Calculated properties

Formula  System  Functional  Remark  Electronic adsorption energy ΔE_ads, exothermic negative [eV]
OH on unpassivated, bare Co(0001)  adsorbed as the whole molecule, 1.19 per square nanometre  RPBE  the same calculation in r2SCAN+rVV10 missed its lab check  -3.04